Calculated properties

Os3As4Te2 in P21/c
functional: DFT (r2SCAN)
theoretical band gap: 1.27 eV